According to SevenNet-l3i5 (machine-learned potential), hexagonal Ti6InSb2 (space group #189) (remark: doubtful: it relaxed to a cell whose proportions differ from the given one's by over 8%) has an E_form of -0.28 eV/atom. According to DFT (PBEsol), monoclinic MoPtGe (space group #11) has a frequency of the lowest Γ-point optical mode (negative values denote imaginary frequencies) of 66.33 1/cm. According to HSE06 hybrid DFT, hexagonal NbW4TiC6 (space group #187) has a density of electronic states g(E) within roughly 0.4 eV on either side of the Fermi level of 0.302 states/eV per atom, a degree of spin polarisation around E_F of 17.54 % and a highest spin moment of any atom of 0.356 μ_B. According to DFT-LDA, CdGeI4 (space group P2/m) (remark: doubtful: it includes the strain energy of another functional's geometry) has a ΔE_mix vs. R-3m GeI2 and R-3m CdI2 of 5.422 meV atom⁻¹. According to DFT (PBEsol), monoclinic CdMg3ZnS2Te3 (space group #8) (-2.4% biaxial strain in the (001) plane, other dimensions held) (remark: without LO-TO splitting) has a highest phonon wavenumber at q = 0 (without LO–TO splitting) of 369 1/cm. According to DFT (PBEsol), cubic CaWF6 (space group #225) has a frequency of the lowest Γ-point optical mode (negative values denote imaginary frequencies) of 40.01 1/cm. According to PET-OMAD-S (machine-learned potential), rhombohedral NaTaN2 (space group #166) has a polycrystalline shear modulus in the Voigt-Reuss-Hill approximation of 92.94 GPa, a Young's modulus (Voigt–Reuss–Hill average) of 227.1 GPa, a C11 of 398.2 GPa, a C12 of 92.52 GPa, a C13 of 36.77 GPa and a C33 of 190.4 GPa. According to r2SCAN meta-GGA, hexagonal magnesium sulfide (space group #186) has an energy difference ΔE with respect to the P42/mnm phase of -22.54 meV atom⁻¹. At the r2SCAN+rVV10 level, trigonal In2GeSb2Te7 (space group #164) shows an E_form of -0.21 eV/atom. At the r2SCAN meta-GGA level, orthorhombic TaNb5AsBi5 (space group #44) shows an atomic volume of 22.1 Å^3/atom. According to vdW-DF-C09, orthorhombic Ba4ZnCd (space group #65) (remark: doubtful: it relaxed to a cell whose proportions differ from the given one's by over 8%) has a calculated bandgap of 0.00 eV. At the r2SCAN meta-GGA level, trigonal ZrTa2Rh9 (space group #164) shows a density of 13.02 g/cm^3, a mean NN distance of 2.720 Å, an a of 5.494 Å, a c-axis length of 6.729 Å, an average distance from Ta to its 12 nearest neighbors of 2.738 Å and an average distance from Zr to its 12 nearest neighbors of 2.765 Å. At the TM level, tetragonal Sn2CSi5 (space group #111) shows an E_form of 0.35 eV/atom. According to r2SCAN+D3(BJ), CsRb2KH4 (space group Cmmm) has a conduction-band effective mass of 0.51 m0. At the HSE06 hybrid DFT level, trigonal Cs6Te2SeS (space group #143) shows a calculated min. direct gap of 2.715 eV. According to r2SCAN+D3(BJ), orthorhombic P2OS2 (space group #36) has a conduction-band effective mass of 0.38 m0. At the DFT (PBEsol) level, hexagonal SrLi2 (space group #191) (remark: without LO-TO splitting) shows a highest phonon wavenumber at q = 0 (without LO–TO splitting) of 289 1/cm. At the r2SCAN meta-GGA level, AgAu2In (space group P4/mmm) shows a density of electronic states g(E) within roughly 0.4 eV on either side of the Fermi level of 0.265 states/eV per atom and a highest Γ-point phonon frequency of the simulation cell of 147.0 1/cm. At the MACE-MPA-0 (machine-learned potential) level, trigonal CaRuNiO6 (space group #149) shows a polycrystalline shear modulus in the Voigt-Reuss-Hill approximation of 23.47 GPa, a Young's modulus (Voigt–Reuss–Hill average) of 58.48 GPa, a C11 of 58.70 GPa, a C12 of 4.24 GPa, a C13 of 43.05 GPa and a C33 of 126.0 GPa. According to r2SCAN meta-GGA, tetragonal LaLuNb2S8 (space group #82) (remark: doubtful) has an orientationally averaged electronic relative permittivity ε_r,∞ of 8.306 and a zero-frequency electronic refractive index (directional average) of 2.882. At the BEEF-vdW level, monoclinic Cd2SnHgS2Te2 (space group #8) (remark: doubtful: the cell and its end members may not have kept one structure) shows a ΔE_mix vs. Cm CdHgSTe and Cm CdSnSTe of 28.04 meV atom⁻¹. According to SOGGA, tetragonal Rb2CaMgBi2 (space group #115) (remark: without LO-TO splitting) has a highest phonon wavenumber at q = 0 (without LO–TO splitting) of 206 1/cm. According to DFT (PBEsol), monoclinic CuPdIn (space group #12) has a bulk modulus K of 138 GPa. According to DFT (PBEsol), orthorhombic MgHgBeS3 (space group #44) has an atomic volume of 20.2 Å^3/atom.